DFT results

amorphous InGaZnO4 (cooled at 270 K/ps), O atom (bonded to 1 Ga and 2 Zn at 1.79 to 1.95 Å), defect-free, quenched sample 7
functional: LAK on r2SCAN geometries
remark: such values missed their lab check; a learned potential made the glass
¹⁷O quadrupole coupling constant (C_Q): 4.78 MHz